Computed values

Task: estimate the r2SCAN-L result for Ta2C3 (Cmcm) (remark: doubtful: it includes the strain energy of another functional's geometry).
Answer: heat of formation 0.34 eV per atom

Q: What does MACE-MPA-0 (machine-learned potential) give for Ca1 Co1 Sb2 (P4/nmm, #129)?
A: The heat of formation is -0.44 eV per atom.

Q: What does r²SCAN give for Ag4 Au4 Ge1 (I4/mmm, #139)?
A: The heat of formation is 0.01 eV per atom.

Task: estimate the r2SCAN+D3(BJ) result for S7 Te1 Ti1 W3 (P3m1, #156).
Answer: heat of formation -0.95 eV per atom

Q: What does GGA-PBEsol give for C4 Cr2 Ta1 Zr1 (P2/m, #10) (remark: not the ground state)?
A: The heat of formation is -0.29 eV per atom.

Task: estimate the PET-OMAD-S (machine-learned potential) result for B1 N2 Sc1 (R3m, #160).
Answer: heat of formation -0.80 eV per atom

Q: What does GGA-PBEsol give for As3 Be4 Cs1 (P4/mmm, #123)?
A: The heat of formation is -0.26 eV per atom.

Q: What does rMS-RPBEl give for C3 Hf4 N1 (Cmmm, #65)?
A: The heat of formation is -1.22 eV per atom.

Q: What does PET-MAD-S 1.6 (machine-learned potential) give for NaInSbH (P63mc)?
A: The heat of formation is -0.28 eV per atom.

Task: estimate the HSE06 result for KBaAgHfS4 (P-42c).
Answer: heat of formation -1.43 eV per atom

Task: estimate the GGA-PBEsol result for La2 Lu1 O9 Sc3 (P3m1, #156).
Answer: heat of formation -3.44 eV per atom

Q: What does BEEF-vdW give for NiSeTe (P213)?
A: The heat of formation is -0.17 eV per atom.

Q: What does r²SCAN give for Ta1 W6 (C2/m, #12)?
A: The heat of formation is -0.05 eV per atom.

Q: What does MS2 give for VNi2Al (Fm-3m)?
A: The heat of formation is -0.38 eV per atom.

Task: estimate the MACE-MPA-0 (machine-learned potential) result for Ga1 Li2 Rh1 Sc4 (R-3m, #166).
Answer: heat of formation -0.45 eV per atom

Task: estimate the r²SCAN result for Mn1 Nb5 Rh4 (P4/mmm, #123).
Answer: heat of formation -0.32 eV per atom

Q: What does PET-OMat-S (machine-learned potential) give for Cd3Ag2Zn2P4 (P-3m1)?
A: The heat of formation is 0.08 eV per atom.

Q: What does r²SCAN give for As4 Hf1 Pt4 Zr2 (I-42m, #121)?
A: The heat of formation is -0.93 eV per atom.

Q: What does BLYP give for Ni4AuAl3 (P4/mmm) (remark: doubtful: it includes the strain energy of another functional's geometry)?
A: The heat of formation is -0.47 eV per atom.

Q: What does r²SCAN give for Bi2 Se6 Sn3 (P-31m, #162)?
A: The heat of formation is -0.35 eV per atom.

Task: estimate the SevenNet-l3i5+D3(BJ) (machine-learned potential) result for As7 Ga1 In6 (R3, #146).
Answer: heat of formation -0.19 eV per atom

Task: estimate the PBEsol+D3 result for Al3 As1 B1 P3 (P3m1, #156).
Answer: heat of formation -0.28 eV per atom

Task: estimate the r²SCAN result for Ga1 Li3 (Fm-3m, #225).
Answer: heat of formation -0.23 eV per atom

Task: estimate the r²SCAN result for In1 Ni4 Si3 Y2 (P-4m2, #115).
Answer: heat of formation -0.72 eV per atom